First-principles data

r2SCAN gives Al1 Cu1 Sr1 (P4/nmm) an average atomic basin volume of strontium from Bader analysis of 24.8 Å^3, an average atomic basin volume of copper from Bader analysis of 36.0 Å^3 and an average atomic basin volume of aluminum from Bader analysis of 13.1 Å^3.
r2SCAN predicts that Ga3 Ni2 Sr3 (Cmcm) has an average partial charge on strontium by Bader partitioning of 1.28 e, an average partial charge on nickel by Bader partitioning of -0.87 e and an average partial charge on gallium by Bader partitioning of -0.69 e.